Calculated properties

| Crystal | Symmetry | Case | Method | Remark | Result |
|---|---|---|---|---|---|
| In-Ga-Zn oxide (amorphous, 2:1:1 metal atomic ratio) | - | O atom (bonded to 1 Ga and 2 Zn; to 2 Ga and 2 Zn without the defect; 2.79 Å from the defect) at an O vacancy (charge 0; the missing O was bonded to 1 In, 2 Ga and 1 Zn; nearest metals Ga at 1.6 Å, Ga at 1.6 Å, In at 2.2 Å, Zn at 2.4 Å and In at 3.7 Å) | HSE06 on r²SCAN geometries | such values missed their lab check; a learned potential made the glass | quadrupole coupling C_Q of ¹⁷O -3.72 MHz |
| Ba_Pb at the 90° head-to-tail (101) DW in tetragonal PbTiO3 | - | charge 0, defect at (0, 0, 0) of the non-polar parent's cell, one defect per 89 Å² of wall | r²SCAN+rVV10 | not checked against measurements; a lower bound | highest overall climb for the wall to pass the defect (easier direction) 0.124 eV; highest overall climb for the wall to pass the defect (harder direction) 0.124 eV; barrier for the same area of wall without the defect 0.043 eV |
| amorphous SiO2 with 4.1 OH per nm² | - | etch step (*O)2SiF2 + H(g) → (*O)SiHF2 + *O• (H• breaking the Si-O back bond, from the Si side; once the site has reacted with 1 HF), at a site with one Si that starts bonded to F at 1.57, F at 1.58, O at 1.60 and O at 1.61 Å, whose 1.61 Å bond breaks, 1.45 nm² cell | HSE06-D3(BJ)//r²SCAN+rVV10 with a ωB97M-V cluster correction | not checked against measurements; its electronic state is in doubt; one patch of a glass that a learned potential made; one site of one small amorphous model; other bonds change too; the surface is metastable, as it has a lower form | reaction energy (from the separated reactants to the product) 1.88 eV |
| Si on Ga's site with added H near the interface of pseudomorphic Al0.25Ga0.75N on GaN(0001) | - | 4.2 Å into the Al0.25Ga0.75N from interface 1, the Ga face, (0001), of GaN against Al0.25Ga0.75N | TASK | one site in one model; shallow levels aren't counted; the passivant doesn't stay bonded at the defect; its depth differs with its charge | stable charge with the Fermi level at the VBM of GaN 2 e; stable charge with the Fermi level at the CBM of GaN 0.00 e |
| trigonal Ta2N | P-31m, no. 162 | Rh interstitial (Rh_i) | RPBE on r²SCAN geometries | not checked against measurements; a lower, disordered structure isn't counted | solution energy (against bulk Rh) 5.41 eV |
| In-Ga-Zn oxide (amorphous, 2:3:1 metal atomic ratio) | - | H on metal at an O vacancy holding two H (charge +2) | DFT (r2SCAN) | such values missed their lab check, which had only other elements; a learned potential made the glass; some sites include a lasting rearrangement of the glass | size of the quadrupole coupling C_Q of ²H (mean over 8 sites) 0.074 MHz; size of the quadrupole coupling C_Q of ²H (lowest of 8 sites) 0.062 MHz; size of the quadrupole coupling C_Q of ²H (highest of 8 sites) 0.102 MHz; scatter (1σ) of the size of the quadrupole coupling C_Q of ²H (over 8 sites) 0.013 MHz |
| breakdown of SiCl2(CH3)2 already adsorbed on copper (111) into SiCl2CH3* and CH3* | - | - | RPBE//rev-vdW-DF2 | - | energy of the transition state relative to the gas-phase reactant 3.07 eV |
| In-Ga-Zn oxide (amorphous, 5:1:3 metal atomic ratio) | - | In atom (with a share of the trapped electrons; neighbours O at 2.08, 2.10, 2.13 and 2.30 Å; nearest metal In at 2.94 Å; 3.59 Å from the defect) at interstitial H (charge -1; as a hydroxyl; nearest metals Zn at 2.3 Å, Zn at 2.4 Å, In at 2.5 Å, Zn at 2.7 Å and Ga at 2.8 Å) | r²SCAN ΔSCF | not checked against measurements; a learned potential made the glass; the structure isn't a minimum in HSE06; it may ionize in a larger cell; metals trap two of the electrons, and in HSE06 such forms are almost never as stable as charge +1; includes a lasting rearrangement of the glass; without the cell's charged background, about 0.2 eV higher per unit of positive charge | core-level In 3d binding-energy shift (relative to its element's mean in the defect-free film) -0.83 eV |
| gaseous ZnMe2 | - | name: dimethylzinc | G0W0@ωB97X-D3(BJ)//ωB97X-D3(BJ) | not checked against measurements | binding energy of occupied level 2 (counted from the highest, with levels of like energy grouped) 11.4 eV; binding energy of occupied level 3 (counted from the highest, with levels of like energy grouped) 13.4 eV; binding energy of occupied level 4 (counted from the highest, with levels of like energy grouped) 13.7 eV; binding energy of occupied level 5 (counted from the highest, with levels of like energy grouped) 16.5 eV; binding energy of occupied level 6 (counted from the highest, with levels of like energy grouped) 16.7 eV; binding energy of occupied level 7 (counted from the highest, with levels of like energy grouped) 21.6 eV |
| the gas-phase insertion SiH2I2 + GeH2 → GeH2ISiH2I | - | - | PW6B95-D3(BJ)//ωB97X-D3(BJ) | - | reaction enthalpy at 298 K -180.8 kJ/mol |
| elementary step Ni(CH2CHCH2)2* → Ni(CH2CHCH2)* + CH2CHCH2* on NiSi(111) (Ni/Si termination) precovered with 2.6 N(CH3)2 per nm² | - | 1.16 nm² cell | r²SCAN+rVV10//rev-vdW-DF2 | the same calculation in rev-vdW-DF2 missed its lab check on clean surfaces' barriers; the layer rearranges into a higher form than its reference, and a lower one may exist; no saddle was found on the path; it binds differently on the clean surface | energy of the proposed path's top less that on the clean surface, both relative to the gas 1.41 eV |
| wurtzite AlN | - | C incorporated on the N sublattice complexed with Ti incorporated on the Al sublattice (C_N–Ti_Al), charge +1, spin 1/2, about C3v symmetry, nucleus: Ti with 3 N at 1.92 Å and 1 C at 1.97 Å, part of the defect, 1.97 Å from the atom with the most spin | r²SCAN on HSE06 geometries | not checked against measurements | quadrupole coupling eQVzz/h of ⁴⁷Ti 36.0 MHz |